Simulation summary

compound & symmetry & method & result \\
\hline
C8H12S2 & Cmce & r2SCAN+rVV10 & mean C Bader volume 9.8 Å3; mean H Bader volume 5.7 Å3; mean S Bader volume 25.7 Å3 \\
Sr4Mg3Ag & P4/mmm & r2SCAN meta-GGA & mean Sr Bader volume 24.7 Å3; mean Mg Bader volume 45.9 Å3; mean Ag Bader volume 42.5 Å3 \\
Y3PtIn3Sn2 & P-62m & r2SCAN meta-GGA & mean Y Bader volume 17.5 Å3; mean Pt Bader volume 26.9 Å3; mean In Bader volume 23.7 Å3; mean Sn Bader volume 34.4 Å3 \\
Nb12RhPt3 & Pmmm & r2SCAN meta-GGA & mean Nb Bader volume 15.4 Å3; mean Rh Bader volume 21.3 Å3; mean Pt Bader volume 23.3 Å3 \\
Mg4PdSn3 & P4/mmm & r2SCAN meta-GGA & mean Mg Bader volume 7.1 Å3; mean Pd Bader volume 30.7 Å3; mean Sn Bader volume 37.3 Å3 \\
InVTe2O8 & P21/c & r2SCAN+rVV10 & mean In Bader volume 11.4 Å3; mean V Bader volume 7.4 Å3; mean Te Bader volume 17.0 Å3; mean O Bader volume 14.2 Å3 \\
KYHP3O10 & P-1 & r2SCAN meta-GGA & mean K Bader volume 20.7 Å3; mean Y Bader volume 12.0 Å3; mean H Bader volume 1.3 Å3; mean P Bader volume 2.8 Å3; mean O Bader volume 16.0 Å3 \\
CsPaOSe2 & P21/m & r2SCAN+rVV10 & mean Cs Bader volume 38.4 Å3; mean Pa Bader volume 19.9 Å3; mean O Bader volume 19.1 Å3; mean Se Bader volume 39.7 Å3 \\
CrMnCoGa & F-43m & r2SCAN meta-GGA & mean Cr Bader volume 11.9 Å3; mean Mn Bader volume 12.0 Å3; mean Co Bader volume 13.4 Å3; mean Ga Bader volume 14.1 Å3 \\
MnTiNbSe4 & P1 & r2SCAN meta-GGA & mean Mn Bader volume 12.0 Å3; mean Ti Bader volume 10.4 Å3; mean Nb Bader volume 14.5 Å3; mean Se Bader volume 26.8 Å3 \\
CaPd6Ag5 & Immm & r2SCAN meta-GGA & mean Ca Bader volume 11.4 Å3; mean Pd Bader volume 17.7 Å3; mean Ag Bader volume 16.3 Å3 \\
Ba4Ag3Au & Pm & r2SCAN meta-GGA & mean Ba Bader volume 33.0 Å3; mean Ag Bader volume 37.3 Å3; mean Au Bader volume 39.3 Å3 \\
Co3CuSb12 & R-3 & r2SCAN meta-GGA & mean Co Bader volume 13.8 Å3; mean Cu Bader volume 14.6 Å3; mean Sb Bader volume 27.1 Å3 \\
VBr3 & P-1 & r2SCAN+U+rVV10 & mean V Bader volume 10.2 Å3; mean Br Bader volume 33.2 Å3 \\
K3ScSb2Se6 & C2/m & r2SCAN+rVV10 & mean K Bader volume 21.3 Å3; mean Sc Bader volume 11.2 Å3; mean Sb Bader volume 22.1 Å3; mean Se Bader volume 35.7 Å3 \\
RbPdPaS3 & Cmcm & r2SCAN+rVV10 & mean Rb Bader volume 26.2 Å3; mean Pd Bader volume 19.1 Å3; mean Pa Bader volume 18.7 Å3; mean S Bader volume 27.2 Å3 \\
Cu2Al & I4/mmm & r2SCAN meta-GGA & mean Cu Bader volume 14.9 Å3; mean Al Bader volume 7.2 Å3 \\
Y4BS3 & Cmmm & r2SCAN meta-GGA & mean Y Bader volume 15.2 Å3; mean B Bader volume 25.0 Å3; mean S Bader volume 27.3 Å3 \\
SrO & P63/mmc & r2SCAN meta-GGA & mean Sr Bader volume 17.3 Å3; mean O Bader volume 16.6 Å3 \\
C12H11N2O8V & P21/m & r2SCAN+rVV10 & mean N Bader volume 12.8 Å3; mean H Bader volume 4.3 Å3; mean V Bader volume 7.5 Å3; mean C Bader volume 9.2 Å3; mean O Bader volume 17.5 Å3 \\
Eu5Pt2 & C2/c & r2SCAN meta-GGA & mean Eu Bader volume 27.5 Å3; mean Pt Bader volume 39.4 Å3 \\
Ca3Rh2P2 & Pbcm & r2SCAN meta-GGA & mean Ca Bader volume 13.9 Å3; mean Rh Bader volume 23.3 Å3; mean P Bader volume 25.2 Å3 \\
Fe5CoGa2 & Pbam & r2SCAN meta-GGA & mean Fe Bader volume 11.7 Å3; mean Co Bader volume 12.1 Å3; mean Ga Bader volume 13.0 Å3 \\
Cs2KYCl6 & P21/c & r2SCAN+rVV10 & mean Cs Bader volume 40.5 Å3; mean K Bader volume 19.8 Å3; mean Y Bader volume 13.7 Å3; mean Cl Bader volume 36.8 Å3 \\
ordered Cs1.5Li0.5CoBr4 & P-3m1 & r2SCAN+U+rVV10 & mean Cs Bader volume 39.4 Å3; mean Li Bader volume 4.0 Å3; mean Co Bader volume 13.8 Å3; mean Br Bader volume 41.2 Å3 \\
C17H14ClNO5 & P-1 & r2SCAN+rVV10 & mean C Bader volume 9.5 Å3; mean H Bader volume 6.1 Å3; mean O Bader volume 16.8 Å3; mean N Bader volume 14.4 Å3; mean Cl Bader volume 30.1 Å3 \\
Ca2Pt2Au & C2/c & r2SCAN meta-GGA & mean Ca Bader volume 13.4 Å3; mean Pt Bader volume 26.4 Å3; mean Au Bader volume 26.7 Å3 \\
MgV2O4 & P1 & r2SCAN+U & mean Mg Bader volume 5.1 Å3; mean V Bader volume 8.0 Å3; mean O Bader volume 13.4 Å3 \\
ordered Hg0.5Zn0.5Te & Pmc21 & r2SCAN+rVV10 & mean Hg Bader volume 29.1 Å3; mean Zn Bader volume 17.1 Å3; mean Te Bader volume 39.3 Å3 \\
Sr6Si5N2 & Pmmn & r2SCAN meta-GGA & mean Sr Bader volume 20.6 Å3; mean Si Bader volume 31.2 Å3; mean N Bader volume 20.6 Å3 \\
Ti6NbPd5 & Immm & r2SCAN meta-GGA & mean Ti Bader volume 10.7 Å3; mean Nb Bader volume 19.7 Å3; mean Pd Bader volume 21.3 Å3 \\
SrZnF4 & P21/c & r2SCAN meta-GGA & mean Sr Bader volume 16.4 Å3; mean Zn Bader volume 9.2 Å3; mean F Bader volume 14.2 Å3 \\